At the CCSD(T)//ωB97X-D3(BJ) level, the gas-phase dissociation SbCl3(SMe2) → SbCl3 + Me2S (remark: not checked against measurements) shows a ΔE_diss(0 K) of 0.37 eV. At the ωB97M-V//ωB97X-D3(BJ) level, the gas-phase dissociation As(NH2)(NHtBu)2 → As(NH2)(NHtBu) + NHtBu (remark: not checked against measurements) shows a ΔE_diss(0 K) of 2.77 eV. According to ωB97M-V//ωB97X-D3(BJ), the gas-phase dissociation VH(vinyl)3 → VH(vinyl)2 + C2H3 (remark: not checked against measurements) has a ΔE_diss(0 K) of 2.04 eV. At the CCSD(T)//ωB97X-D3(BJ) level, the gas-phase dissociation PMe2(tBu) → PMe(tBu) + CH3 (remark: not checked against measurements) shows a ΔE_diss(0 K) of 3.11 eV. According to CCSD(T)//ωB97X-D3(BJ), the gas-phase dissociation Ru(MeCp)H → RuH + MeCp (remark: not checked against measurements; some of this molecule's thresholds have a large triples correction) has a ΔE_diss(0 K) of 4.11 eV. At the ωB97M-V//ωB97X-D3(BJ) level, the gas-phase dissociation S(OH)(OtBu) → S(OH) + OtBu (remark: not checked against measurements) shows a ΔE_diss(0 K) of 2.83 eV. At the PBE0-D3(BJ)//ωB97X-D3(BJ) level, the gas-phase dissociation As(NEtMe)2(OH) → As(NEtMe)(OH) + NEtMe (remark: not checked against measurements) shows a ΔE_diss(0 K) of 2.43 eV. At the B2GP-PLYP-D3(BJ)//ωB97X-D3(BJ) level, the gas-phase dissociation Co(CF3)(CO)4 → Co(CO)4 + CF3 (remark: not checked against measurements; the double hybrid and the other functionals disagree; spin-contaminated) shows a ΔE_diss(0 K) of 3.01 eV. According to CCSD(T)//ωB97X-D3(BJ), the gas-phase dissociation SbMe2(NHtBu) → SbMe2 + NHtBu (remark: not checked against measurements) has a ΔE_diss(0 K) of 2.60 eV. According to ωB97M-V//ωB97X-D3(BJ), the gas-phase dissociation RhCp(vtms)(CO) → RhCp(CO) + SiMe3(vinyl) (vtms: vinyltrimethylsilane) (remark: not checked against measurements; a ground state's spin is unsure) has a ΔE_diss(0 K) of 1.97 eV. According to ωB97M-V//ωB97X-D3(BJ), the gas-phase dissociation Ti(NMe2)3(OSiH3) → Ti(NMe2)2(OSiH3) + NMe2 (remark: not checked against measurements) has a ΔE_diss(0 K) of 3.20 eV. At the CCSD(T)//ωB97X-D3(BJ) level, the gas-phase dissociation Nb(NtBu)F → Nb(NtBu) + F (remark: not checked against measurements; some of this molecule's thresholds have a large triples correction) shows a ΔE_diss(0 K) of 6.02 eV.